DFT results

Within DFT (r2SCAN), substitutional Mn on the Ga site at a pure-screw threading dislocation (b = c) in GaN (P6$_{3}$mc) (b = [0001], u = [0001], lowest-energy core of those found, linear defect density 1/(10.4 Å)) is found to have a d$_{min}$(Mn–X) in bulk, X = any neighboring atom, charge state 0 of 1.92 Å, a Löwdin charge of Mn in the bulk, charge state 0 of 1.42 e, a Hirshfeld magnetic moment of Mn in the bulk in charge state 0 of 3.55 μB and a V$_{rel}$ in bulk (charge state 0) of 1.3 Å3.